Computed values

DFT (r2SCAN) gives an O atom (bonded to 3 In; 2.97 Å from the defect) at an O vacancy holding one H (charge +1; as H on metal; the missing O was bonded to 2 In and 2 Ga; nearest metals Ga at 2.1 Å, In at 2.2 Å, Ga at 2.4 Å, In at 2.9 Å and In at 3.4 Å) in In-Ga-O in the amorphous phase (In:Ga at. ratio 1:1) (remark: not checked against measurements; a learned potential made the glass; the structure isn't a minimum in HSE06; without the cell's charged background, about 0.2 eV higher per unit of positive charge; with the core hole its sign may differ) an initial-state O 1s binding-energy shift (relative to its element's mean in the defect-free film) of -0.09 eV and an initial-state O 1s binding-energy shift (relative to the same atom without the defect) of 0.27 eV.
DFT (r2SCAN) gives an O atom (bonded to 2 In, 1 Ga and 1 Zn; 3.53 Å from the defect) at an O vacancy with one H 4.3 Å away (charge -1; as H on metal; the missing O was bonded to 2 In and 2 Zn; the metals nearest to the vacant site are In at 1.7 Å, Zn at 1.9 Å, Zn at 2.0 Å, Zn at 2.6 Å and Zn at 3.3 Å) in amorphous oxide with a metal composition of In:Ga:Zn = 1:1:2 (remark: not checked against measurements; a learned potential made the glass; it may ionize in a larger cell; metals trap two of the electrons, and in HSE06 such forms are almost never as stable as charge +1; includes a lasting rearrangement of the glass; without the cell's charged background, about 0.2 eV higher per unit of positive charge; with the core hole its sign may differ) an initial-state O 1s binding-energy shift (relative to its element's mean in the defect-free film) of 0.34 eV and an initial-state O 1s binding-energy shift (relative to the same atom without the defect) of -0.03 eV.
DFT (r2SCAN) predicts that an O atom (bonded to 2 In, 1 Ga and 1 Zn; 3.33 Å from the defect) at an O vacancy with one H 2.2 Å away (charge -1; as H on metal; the missing O was bonded to 1 In and 2 Ga; the metals nearest to the vacant site are Ga at 1.0 Å, Ga at 1.8 Å, In at 2.7 Å, In at 3.0 Å and Zn at 3.4 Å) in amorphous In-Ga-Zn oxide (In:Ga:Zn = 2:1:1) (remark: not checked against measurements; a learned potential made the glass; metals trap two of the electrons, and in HSE06 such forms are almost never as stable as charge +1; without the cell's charged background, about 0.2 eV higher per unit of positive charge; with the core hole its sign may differ) has an initial-state O 1s binding-energy shift (relative to its element's mean in the defect-free film) of 0.18 eV and an initial-state O 1s binding-energy shift (relative to the same atom without the defect) of -0.21 eV.
DFT (r2SCAN) gives an O atom (bonded to 1 In and 2 Zn; to 3 In and 1 Zn without the defect; 1.86 Å from the defect) at an O vacancy (charge +2; the missing O was bonded to 3 In and 1 Zn; nearest metals Zn at 2.1 Å, In at 2.5 Å, In at 2.6 Å, In at 2.8 Å and Zn at 3.1 Å) in amorphous In-Ga-Zn oxide (In:Ga:Zn = 5:1:3) (remark: not checked against measurements; a learned potential made the glass; includes a lasting rearrangement of the glass; without the cell's charged background, about 0.2 eV higher per unit of positive charge; with the core hole its sign may differ) an initial-state O 1s binding-energy shift (relative to its element's mean in the defect-free film) of -0.29 eV and an initial-state O 1s binding-energy shift (relative to the same atom without the defect) of -0.34 eV.
DFT (r2SCAN) predicts that an O atom (bonded to 2 In and 2 Zn; 3.75 Å from the defect) at an O vacancy (charge +2; the missing O was bonded to 2 In, 1 Ga and 1 Zn; nearest metals Zn at 2.3 Å, In at 2.5 Å, In at 2.7 Å, Ga at 2.9 Å and In at 3.1 Å) in amorphous In-Ga-Zn oxide (In:Ga:Zn = 3:1:1) (remark: not checked against measurements; a learned potential made the glass; without the cell's charged background, about 0.2 eV higher per unit of positive charge; with the core hole its sign may differ) has an initial-state O 1s binding-energy shift (relative to its element's mean in the defect-free film) of 0.37 eV and an initial-state O 1s binding-energy shift (relative to the same atom without the defect) of 0.30 eV.
DFT (r2SCAN) gives an O atom (bonded to 4 Zn; 3.45 Å from the defect) at an O vacancy with one H 3.7 Å away (charge -1; as H on metal; the missing O was bonded to 1 In and 2 Zn; the metals nearest to the vacant site are Zn at 1.7 Å, In at 1.8 Å, Zn at 1.8 Å, Zn at 3.0 Å and In at 3.4 Å) in In-Zn-O in the amorphous phase (In:Zn at. ratio 2:1) (remark: not checked against measurements; a learned potential made the glass; it may ionize in a larger cell; metals trap two of the electrons, and in HSE06 such forms are almost never as stable as charge +1; without the cell's charged background, about 0.2 eV higher per unit of positive charge; with the core hole its sign may differ) an initial-state O 1s binding-energy shift (relative to its element's mean in the defect-free film) of -0.14 eV and an initial-state O 1s binding-energy shift (relative to the same atom without the defect) of 0.01 eV.
DFT (r2SCAN) gives an O atom (bonded to 3 In and 1 Zn; 3.05 Å from the defect) at an O vacancy with one H 4.1 Å away (charge -1; as H on metal; the missing O was bonded to 3 In and 1 Ga; the metals nearest to the vacant site are In at 1.6 Å, In at 1.7 Å, In at 2.5 Å, In at 3.3 Å and In at 3.4 Å) in amorphous oxide with a metal composition of In:Ga:Zn = 4:1:1 (remark: not checked against measurements; a learned potential made the glass; it may ionize in a larger cell; metals trap two of the electrons, and in HSE06 such forms are almost never as stable as charge +1; without the cell's charged background, about 0.2 eV higher per unit of positive charge; with the core hole its sign may differ) an initial-state O 1s binding-energy shift (relative to its element's mean in the defect-free film) of -0.17 eV and an initial-state O 1s binding-energy shift (relative to the same atom without the defect) of -0.32 eV.
DFT (r2SCAN) predicts that an O atom (bonded to 2 Ga and 1 Zn; 3.98 Å from the defect) at an O vacancy (charge 0; the missing O was bonded to 3 Ga; nearest metals Ga at 1.5 Å, Ga at 1.7 Å, Ga at 2.4 Å, Ga at 3.1 Å and Ga at 3.4 Å) in Ga-Zn-O in the amorphous phase (Ga:Zn at. ratio 5:1) (remark: not checked against measurements; a learned potential made the glass; with the core hole its sign may differ) has an initial-state O 1s binding-energy shift (relative to its element's mean in the defect-free film) of 0.14 eV and an initial-state O 1s binding-energy shift (relative to the same atom without the defect) of 0.04 eV.
DFT (r2SCAN) predicts that an O atom (bonded to 3 In and 1 Zn; 3.04 Å from the defect) at an O vacancy holding two H (charge 0; as two H on metals; the missing O was bonded to 2 In and 2 Zn; nearest metals In at 2.2 Å, In at 2.2 Å, Zn at 2.4 Å, Zn at 3.1 Å and Zn at 3.1 Å) in amorphous oxide with a metal composition of In:Ga:Zn = 2:1:3 (remark: not checked against measurements; a learned potential made the glass; with the core hole its sign may differ) has an initial-state O 1s binding-energy shift (relative to its element's mean in the defect-free film) of -0.11 eV and an initial-state O 1s binding-energy shift (relative to the same atom without the defect) of -0.05 eV.
DFT (r2SCAN) predicts that an O atom (neighbours Ga at 1.82 Å (which has 4 O), In at 2.04 Å (5 O), In at 2.19 Å (6 O)) in amorphous In-Ga oxide (In:Ga = 2:1) (defect-free, quenched sample 4) (remark: not checked against measurements; a learned potential made the glass) has an initial-state O 1s binding-energy shift (relative to its element's mean in the defect-free film) of -0.56 eV.
DFT (r2SCAN) predicts that an O atom (bonded to 2 In and 2 Ga; 3.06 Å from the defect) at interstitial H (charge +1; as a hydroxyl; nearest metals Ga at 2.4 Å, In at 2.6 Å, Ga at 2.7 Å, Ga at 3.1 Å and Ga at 3.2 Å) in amorphous oxide with a metal composition of In:Ga:Zn = 3:2:1 (remark: not checked against measurements; a learned potential made the glass; includes a lasting rearrangement of the glass; without the cell's charged background, about 0.2 eV higher per unit of positive charge; with the core hole its sign may differ) has an initial-state O 1s binding-energy shift (relative to its element's mean in the defect-free film) of 0.77 eV and an initial-state O 1s binding-energy shift (relative to the same atom without the defect) of 0.07 eV.
DFT (r2SCAN) predicts that an O atom (bonded to 2 Ga and 2 Zn; 3.68 Å from the defect) at an O vacancy (charge 0; the missing O was bonded to 2 Ga and 2 Zn; nearest metals Ga at 1.3 Å, Zn at 1.8 Å, Zn at 2.0 Å, Ga at 2.4 Å and Ga at 3.2 Å) in amorphous oxide with a metal composition of In:Ga:Zn = 1:2:1 (remark: not checked against measurements; a learned potential made the glass; includes a lasting rearrangement of the glass; with the core hole its sign may differ) has an initial-state O 1s binding-energy shift (relative to its element's mean in the defect-free film) of 0.47 eV and an initial-state O 1s binding-energy shift (relative to the same atom without the defect) of -0.09 eV.
DFT (r2SCAN) gives an O atom (bonded to 2 Ga and 2 Zn; to 1 Ga and 3 Zn without the defect; 3.64 Å from the defect) at an O vacancy (charge 0; the missing O was bonded to 1 Ga and 3 Zn; nearest metals Zn at 1.4 Å, Zn at 1.8 Å, Zn at 1.8 Å, Ga at 3.2 Å and Zn at 3.2 Å) in Ga-Zn-O in the amorphous phase (Ga:Zn at. ratio 1:2) (remark: not checked against measurements; a learned potential made the glass; includes a lasting rearrangement of the glass; with the core hole its sign may differ) an initial-state O 1s binding-energy shift (relative to its element's mean in the defect-free film) of -0.05 eV and an initial-state O 1s binding-energy shift (relative to the same atom without the defect) of -0.09 eV.
DFT (r2SCAN) gives an O atom (bonded to 3 In and 1 Zn; 2.75 Å from the defect) at an O vacancy holding two H (charge 0; as two H on metals; the missing O was bonded to 4 In; nearest metals In at 2.1 Å, In at 2.2 Å, In at 2.5 Å, In at 2.5 Å and Ga at 3.6 Å) in amorphous oxide with a metal composition of In:Ga:Zn = 3:1:2 (remark: not checked against measurements; a learned potential made the glass; with the core hole its sign may differ) an initial-state O 1s binding-energy shift (relative to its element's mean in the defect-free film) of 0.19 eV and an initial-state O 1s binding-energy shift (relative to the same atom without the defect) of 0.34 eV.
DFT (r2SCAN) gives an O atom (neighbours In at 2.06 Å (which has 6 O), In at 2.08 Å (5 O), In at 2.14 Å (6 O); 3.62 Å from the defect) at an O vacancy (charge 0; the missing O was bonded to 4 Zn; nearest metals Zn at 1.5 Å, Zn at 1.6 Å, Zn at 1.7 Å, Zn at 2.9 Å and Zn at 3.2 Å) in amorphous oxide with a metal composition of In:Ga:Zn = 5:1:6 (remark: not checked against measurements; a learned potential made the glass; with the core hole its sign may differ) an initial-state O 1s binding-energy shift (relative to its element's mean in the defect-free film) of -0.27 eV and an initial-state O 1s binding-energy shift (relative to the same atom without the defect) of -0.58 eV.
DFT (r2SCAN) gives an O atom (bonded to 1 In, 1 Ga and 1 Zn; to 2 In, 1 Ga and 1 Zn without the defect; 2.24 Å from the defect) at an O vacancy (charge +2; the missing O was bonded to 1 In, 1 Ga and 2 Zn; nearest metals Zn at 1.9 Å, Ga at 2.2 Å, In at 2.6 Å, Zn at 2.7 Å and Zn at 3.0 Å) in a-InGaZnO₄ (low density, 4.75 g/cc) (remark: not checked against measurements; a learned potential made the glass; includes a lasting rearrangement of the glass; without the cell's charged background, about 0.2 eV higher per unit of positive charge; with the core hole its sign may differ) an initial-state O 1s binding-energy shift (relative to its element's mean in the defect-free film) of -0.06 eV and an initial-state O 1s binding-energy shift (relative to the same atom without the defect) of 0.01 eV.
DFT (r2SCAN) predicts that an O atom (bonded to 3 In and 1 Zn; 3.12 Å from the defect) at interstitial H (charge -1; as a hydroxyl; nearest metals Zn at 2.5 Å, Zn at 2.6 Å, In at 2.7 Å, In at 2.7 Å and In at 2.8 Å) in In-Zn-O in the amorphous phase (In:Zn at. ratio 5:1) (remark: not checked against measurements; a learned potential made the glass; it may ionize in a larger cell; metals trap two of the electrons, and in HSE06 such forms are almost never as stable as charge +1; without the cell's charged background, about 0.2 eV higher per unit of positive charge; with the core hole its sign may differ) has an initial-state O 1s binding-energy shift (relative to its element's mean in the defect-free film) of 0.00 eV and an initial-state O 1s binding-energy shift (relative to the same atom without the defect) of -0.03 eV.
DFT (r2SCAN) predicts that an O atom (bonded to 2 In, 1 Ga and 1 Zn; to 2 In and 1 Ga without the defect; 2.94 Å from the defect) at an O vacancy holding two H (charge 0; as two H on metals; the missing O was bonded to 1 In, 1 Ga and 1 Zn; nearest metals Ga at 1.7 Å, Zn at 2.1 Å, In at 2.2 Å, Zn at 3.4 Å and Ga at 3.5 Å) in amorphous oxide with a metal composition of In:Ga:Zn = 2:1:2 (remark: not checked against measurements; a learned potential made the glass; with the core hole its sign may differ) has an initial-state O 1s binding-energy shift (relative to its element's mean in the defect-free film) of 0.08 eV and an initial-state O 1s binding-energy shift (relative to the same atom without the defect) of 0.10 eV.
DFT (r2SCAN) predicts that an O atom (bonded to 1 In and 3 Zn; 3.45 Å from the defect) at an O vacancy holding one H (charge -1; as H on metal; the missing O was bonded to 1 In and 2 Zn; nearest metals Zn at 1.6 Å, Zn at 1.8 Å, In at 1.8 Å, Zn at 2.8 Å and In at 2.9 Å) in amorphous oxide with a metal composition of In:Ga:Zn = 1:1:4 (remark: not checked against measurements; a learned potential made the glass; metals trap two of the electrons, and in HSE06 such forms are almost never as stable as charge +1; without the cell's charged background, about 0.2 eV higher per unit of positive charge; with the core hole its sign may differ) has an initial-state O 1s binding-energy shift (relative to its element's mean in the defect-free film) of -0.19 eV and an initial-state O 1s binding-energy shift (relative to the same atom without the defect) of -0.11 eV.
DFT (r2SCAN) predicts that an O atom (bonded to 2 In and 2 Zn; to 2 In and 1 Zn without the defect; 3.45 Å from the defect) at interstitial H (charge -1; as a hydroxyl; nearest metals Zn at 2.5 Å, Zn at 2.5 Å, Zn at 2.5 Å, Zn at 2.6 Å and Zn at 3.1 Å) in In-Zn-O in the amorphous phase (In:Zn at. ratio 1:5) (remark: not checked against measurements; a learned potential made the glass; it may ionize in a larger cell; metals trap two of the electrons, and in HSE06 such forms are almost never as stable as charge +1; without the cell's charged background, about 0.2 eV higher per unit of positive charge; with the core hole its sign may differ) has an initial-state O 1s binding-energy shift (relative to its element's mean in the defect-free film) of -0.33 eV and an initial-state O 1s binding-energy shift (relative to the same atom without the defect) of -0.05 eV.
DFT (r2SCAN) gives an O atom (bonded to 2 In and 1 Ga; 2.46 Å from the defect) at interstitial H (charge -1; as a hydroxyl; nearest metals Zn at 2.4 Å, Ga at 2.5 Å, Zn at 2.6 Å, Ga at 2.6 Å and In at 3.1 Å) in amorphous In-Ga-Zn oxide (In:Ga:Zn = 1:4:1) (remark: not checked against measurements; a learned potential made the glass; metals trap two of the electrons, and in HSE06 such forms are almost never as stable as charge +1; includes a lasting rearrangement of the glass; without the cell's charged background, about 0.2 eV higher per unit of positive charge; with the core hole its sign may differ) an initial-state O 1s binding-energy shift (relative to its element's mean in the defect-free film) of -0.38 eV and an initial-state O 1s binding-energy shift (relative to the same atom without the defect) of -0.33 eV.
DFT (r2SCAN) predicts that an O atom (bonded to 1 In and 2 Ga; 2.50 Å from the defect) at an O vacancy (charge +2; the missing O was bonded to 1 In and 3 Ga; nearest metals Ga at 1.8 Å, Ga at 2.3 Å, In at 2.8 Å, Ga at 3.2 Å and Ga at 3.5 Å) in In-Ga-O in the amorphous phase (In:Ga at. ratio 1:2) (remark: not checked against measurements; a learned potential made the glass; without the cell's charged background, about 0.2 eV higher per unit of positive charge; with the core hole its sign may differ) has an initial-state O 1s binding-energy shift (relative to its element's mean in the defect-free film) of 0.36 eV and an initial-state O 1s binding-energy shift (relative to the same atom without the defect) of 0.02 eV.
DFT (r2SCAN) predicts that an O atom (bonded to 1 In and 3 Zn; 3.08 Å from the defect) at an O vacancy (charge 0; the missing O was bonded to 1 In and 3 Zn; nearest metals Zn at 1.5 Å, Zn at 1.5 Å, In at 2.1 Å, Zn at 2.5 Å and Zn at 3.0 Å) in In-Zn-O in the amorphous phase (In:Zn at. ratio 1:3) (remark: not checked against measurements; a learned potential made the glass; it may ionize in a larger cell; with the core hole its sign may differ) has an initial-state O 1s binding-energy shift (relative to its element's mean in the defect-free film) of -0.08 eV and an initial-state O 1s binding-energy shift (relative to the same atom without the defect) of -0.06 eV.
DFT (r2SCAN) gives an O atom (bonded to 3 Ga; 3.11 Å from the defect) at interstitial H (charge -1; as a hydroxyl; nearest metals Ga at 2.5 Å, Zn at 2.6 Å, Zn at 2.7 Å, Ga at 2.7 Å and Ga at 3.6 Å) in Ga-Zn-O in the amorphous phase (Ga:Zn at. ratio 1:1) (remark: not checked against measurements; a learned potential made the glass; metals trap two of the electrons; includes a lasting rearrangement of the glass; without the cell's charged background, about 0.2 eV higher per unit of positive charge; with the core hole its sign may differ) an initial-state O 1s binding-energy shift (relative to its element's mean in the defect-free film) of 0.18 eV and an initial-state O 1s binding-energy shift (relative to the same atom without the defect) of 0.04 eV.